Compound	Space group	Case	Theory	Bader charge on Br [e]	V_Bader(Br) [Å³]
Ta	Im3̄m	Brᵢ, lowest-energy site, Br coordinated by 6 Ta	r²SCAN	-1.16	17.2